We ran DFT-r2SCAN on interstitial C in monoclinic ZrO2 (P2_1/c, No. 14) (net spin 1 μB at charge -1 and 0 μB at charge -2, in a metastable form at charge -1) (remark: one charge is never the lowest (negative U); the host also self-traps holes; from an extrapolated curve; such barriers missed their lab check, and real ones can be far lower) and found that its Eb,p (classical, CC diagram, q = -2 before capture) is 0.70 eV.